Computed values

Sb impurity at the fcc-Cu Σ13(320)[001] STGB, A = 0.69 nm² per solute; RPBE (remark: only its sign in r2SCAN was checked against measurements); free-surface minus interface segregation energy per solute atom (Rice-Wang, negative = embrittling), with the most stable site on either fracture surface: -1.04 eV